Computed values

| Crystal | Space group | Functional | θ_D from elastic constants [K] | expt. |
|---|---|---|---|---|
| orthorhombic Sc2AlN3 | Immm, #71 | DFT-PBEsol | 924.1 | - |
| cubic Ti | Fm-3m, #225 | SevenNet-l3i5 (machine-learned potential) | 175.0 | Ti (P63/mmc): Debye temperature = 425 K (calorimetric, from low-temperature specific heat, critically selected value) |
| hexagonal TaMoN2 | P-6m2, #187 | DFT-PBEsol | 612.9 | - |
| Al6PAs5 | Pm | GFN1-xTB (tight binding) | 339.8 | - |